Computed values

AlN(0001)A [P6_3mc]/MnPS3(001) [C2/m], fit 2 by r²SCAN+rVV10 with HSE06 band edges → valence band lineup (AlN measured from MnPS3) -0.943 eV, conduction band lineup (AlN measured from MnPS3) 1.71 eV